According to DFT-LDA, Zn2SeS (Cm) has an enthalpy of mixing ΔH_mix from the P63mc end members ZnSe and ZnS of 10.90 meV per atom.